Calculated properties

face-centred cubic copper (111) with 7.9 × 10¹⁸ oxygen atoms per m², deposited randomly and annealed, averaged over 2 configurations, surface cell area 89 Å² | DFT (r2SCAN) (remark: not checked against measurements) | k∥-conserving fraction of electron reflection: 0.36 | interband reflection fraction for electrons: 0.00